| Compound | Symmetry | System | Theory | Ionization potential [eV] | expt. |
|---|---|---|---|---|---|
| InAs | - | thin film exposing the (110) face, approximately 9 Å thick, with P on the outermost As sites | DFT (PBE) | 5.04 | - |
| Si | C2/m | (001) face, H-terminated 11.0 Å slab | HSE06@PBE | 5.38 | - |
| wurtzite GaP | P6$_{3}$mc | (11$\bar{2}$0) face, 7.7 Å thin film | HSE06@PBE | 5.97 | GaP (F-43m): ionisation energy 6.01 eV |
| Hg$_{2}$ZnS$_{2}$Se | P3m1 | (11$\bar{2}$0) face, 8.3 Å thin film | DFT (LDA) | 5.96 | - |